DFT results

r²SCAN predicts that Li at an interstitial site (Li_i) in cuprite (Cu2O) (remark: a lower state may be missing) has an unpaired electron count at charge +1 of 0.0, an unpaired electron count at charge 0 of 1 and a local magnetic moment on the Li atom in charge state 0, within its PAW sphere of 0.00 μB.
r²SCAN predicts that interstitial N in α-Al2O3 (R-3c) (remark: the spin is unsure; a lower state may be missing; the guest may have taken a host atom's site) has an unpaired electron count at charge -3 of 0.0.
r²SCAN+rVV10 gives P at an interstitial site (P_i) in cubic AlSb (remark: the spin is unsure; a lower state may be missing) an unpaired electron count at charge +1 of 0.0, an unpaired electron count at charge 0 of 1, an unpaired electron count at charge -1 of 0.0 and a local magnetic moment on the P atom in charge state 0, within its PAW sphere of 0.08 μB.
r²SCAN predicts that a Cd-for-In substitution (Cd_In) in Al7InN8 (Cm) (ordered alloy) has an unpaired electron count at charge 0 of 1 and an unpaired electron count at charge -1 of 0.0.